First-principles data

At the HSE06 level, 2H delafossite copper aluminum dioxide shows a net magnetic moment of 0.00 μB/atom.

At the r2SCAN level, Al6 Pd5 in #71 shows a formation energy of -0.83 eV/atom.

At the r2SCAN level, the Al6 C3 N2 (0001) surface in #166 shows a work function of 3.64 eV.

At the r2SCAN level, O1 Y3 Zr1 in #221 shows a density of 5.32 g/cm³, an energy above competing phases of 127 meV/atom, a cohesive energy of 5.34 eV/atom and a states at Fermi level of 0.73 per eV per atom.

According to BSE on r²SCAN, Ag1 Na3 O2 in #72 has a linear dichroism of the O K edge of 1.248 Mb and a depth of the O K edge's first peak under the conduction band by the Bethe-Salpeter equation of -0.2 eV.

According to r2SCAN, the Au1 Nb1 (001) surface in #67 has a surface energy of 1.08 J/m2.

According to r²SCAN+U, Na4NiO4 in P-1 has a formation energy of -1.32 eV/atom.

At the r2SCAN level, MgZn7O8 in P3m1 shows a lattice thermal conductivity along a at 300 K by the Boltzmann equation in r2SCAN of 27.21 W/(m K), a lattice thermal conductivity along b at 300 K by the Boltzmann equation in r2SCAN of 27.21 W/(m K), a lattice thermal conductivity along c at 300 K by the Boltzmann equation in r2SCAN of 32.10 W/(m K), a free path beyond which half of the heat is carried at 300 K by the Boltzmann equation in r2SCAN of 152.3 nm, a mean lattice thermal conductivity with one isotope of each element at 300 K by the Boltzmann equation in r2SCAN of 31.23 W/(m K) and a share of the heat-carrying phonons' scattering that is by four-phonon collisions at 300 K by the Boltzmann equation in r2SCAN of 10.0 %.

According to PBEsol, La3Se4 in I-43d has a net magnetic moment of 0.00 μB/atom.

At the r²SCAN+rVV10 level, S4 Se2 Ti3 in #156 shows a plasma frequency along a of 1.53 eV, a plasma frequency along b of 1.53 eV, a plasma frequency along c of 0.36 eV and a highest plasma frequency of any direction of 1.53 eV.

According to r²SCAN+rVV10, without spin-orbit coupling, averaged at 300 K, over all directions, Ag1 In1 Se3 Zn1 in #8 has a mean hole mass of 0.66 mₑ.

At the r2SCAN level, Al2 Si2 Y1 in #164 shows a net magnetic moment of 0.00 μB/atom.

According to TASK, Be1 Li1 P1 in #129 has a theoretical excess of the least direct gap over the band gap in TASK of 0.46 eV.

According to r2SCAN, the (001) surface of AgGa3P2Se2 in P-4m2 has a surface energy of 0.38 J/m2.

At the r2SCAN level, the P4 Rh6 Sc1 (10-10) surface in #174 shows a surface energy of 1.57 J/m2.

At the r2SCAN level, barium trisulfide in #113 shows a lattice thermal conductivity along a at 300 K by the Boltzmann equation in r2SCAN of 1.83 W/(m K), a lattice thermal conductivity along b at 300 K by the Boltzmann equation in r2SCAN of 1.83 W/(m K), a lattice thermal conductivity along c at 300 K by the Boltzmann equation in r2SCAN of 1.68 W/(m K), a free path beyond which half of the heat is carried at 300 K by the Boltzmann equation in r2SCAN of 29.7 nm, a mean lattice thermal conductivity with one isotope of each element at 300 K by the Boltzmann equation in r2SCAN of 1.78 W/(m K) and a share of the heat-carrying phonons' scattering that is by four-phonon collisions at 300 K by the Boltzmann equation in r2SCAN of 8.9 %.